Crystal; Symmetry; Functional; Result
GeTaF7; P2_1/m, no. 11; r2SCAN+rVV10 shifted to the HSE06 gap; "n (λ = 589 nm, E nearly ⊥ ab) 1.68; index of refraction at 6° to the a-axis for a wavelength of 589 nm 1.71; refractive index n_b at 589 nm 1.73"
AgZnGa; C2/m, no. 12; r²SCAN; "imaginary part of the dielectric constant due to interband transitions at 0.5 eV 78; imaginary part of the dielectric constant due to interband transitions at 0.75 eV 72; imaginary part of the dielectric constant due to interband transitions at 1 eV 50; imaginary part of the dielectric constant due to interband transitions at 1.25 eV 32; imaginary part of the dielectric constant due to interband transitions at 1.5 eV 24; imaginary part of the dielectric constant due to interband transitions at 2 eV 18"
Ca2Fe2Si5O14(OH); P-1, no. 2; r2SCAN+U shifted to the HSE06 gap; "index of refraction at 43° to the a-axis for a wavelength of 589 nm 1.74; principal refractive index at 589 nm (axis inclined 12° to c) 1.76; index of refraction at 47° to the a-axis for a wavelength of 589 nm 1.78"
ordered RuI2.5Cl0.5; Amm2, no. 38; r2SCAN+rVV10; maximum ρλ over the transport axes 904 ×10⁻¹⁶ Ω m²
Ni4Rh5; I4/mmm, no. 139; r²SCAN; "number of electrons in occupied 3d states per Ni atom 8.7; mean energy of the filled nickel 3d states measured from the Fermi level -2.11 eV; number of electrons in occupied 4d states per Rh atom 8.2; mean energy of the filled rhodium 4d states measured from the Fermi level -3.01 eV"
BaV3(BO3)4; P1, no. 1; r2SCAN+U shifted to the HSE06 gap; "principal refractive index at 589 nm (axis inclined 41° to c) 1.26; index of refraction at 37° to the a-axis for a wavelength of 589 nm 1.51; principal refractive index at 589 nm (axis inclined 51° to c) 1.89"
SrCaZnSbAs; Cmc2_1, no. 36; r2SCAN+rVV10; "stiffness matrix element C11 102 GPa; stiffness matrix element C12 33.9 GPa; stiffness matrix element C13 30.7 GPa; stiffness matrix element C22 75.0 GPa; stiffness matrix element C23 28.6 GPa; stiffness matrix element C33 63.4 GPa"
Cs2IrCl5F; I4mm, no. 107; HSE; calculated bandgap energy 1.5 eV
FeRh4In3; P4/mmm; r²SCAN; "EFG tensor eigenvalue V_zz for Fe 2.70 ×10²¹ V/m²; Fe-site field-gradient asymmetry parameter 0.00"
Ca4Au5Ga3; Cm, no. 8; r²SCAN; "Drude plasma energy ħΩ_p 3.19 eV; v_F,rms 4.69 ×10⁵ m/s; ρ_0λ product 25.8 ×10⁻¹⁶ Ω m²; ħω_p,min 2.22 eV; maximum Drude plasma frequency 4.09 eV; ρλ product along the best axis 16.0 ×10⁻¹⁶ Ω m²"
spinel ZnCr2S4; -; r²SCAN; "⟨q_Bader⟩(Zn) 0.98 e; ⟨q_Bader⟩(Cr) 1.43 e; ⟨q_Bader⟩(S) -0.96 e"
Gd4N2Se2S; C2/m, no. 12; r²SCAN; "⟨q_Bader⟩(Gd) 1.89 e; ⟨q_Bader⟩(N) -1.74 e; ⟨q_Bader⟩(Se) -1.34 e; ⟨q_Bader⟩(S) -1.39 e"